Computed values

Q: What does LAK give for antiperovskite La3InC (r2SCAN-relaxed structure)?
A: The resistivity–mean free path product, constant-λ approximation is 45.9 ×10⁻¹⁶ Ω m².

Task: estimate the detailed balance with unit sticking on rev-vdW-DF2 result for Pt(PF3)4 adsorbed on Si-terminated PtSi(011) (axes b < a < c) (remark: this method missed its lab check on binding energies).
Answer: desorption rate constant at 200 °C, log10(k/s⁻¹) 12.4, desorption rate constant at 300 °C, log10(k/s⁻¹) 13.2 and desorption rate constant at 400 °C, log10(k/s⁻¹) 13.7

Task: estimate the ωB97X-D3(BJ) result for gaseous CoMe(CO)3⁺ (doublet, cation of: tricarbonyl(methyl)cobalt).
Answer: shortest center-to-ligand Co-C distance 1.875 Å, longest Co(center)–C(ligand) distance 1.995 Å, minimum bond angle θ(C–Co–C) 83 degrees and θ_max(C–Co–C) 179 degrees

Task: estimate the hybrid DFT (HSE06) result for interstitial Ag in 4H-SiC (P63mc) (net spin 0 μB at charge +1 and 1 μB at charge 0) (remark: one charge is never the lowest (negative U)).
Answer: (+1/0) CTL above the VBM 2.45 eV and donor ionization energy (+1/0) 0.69 eV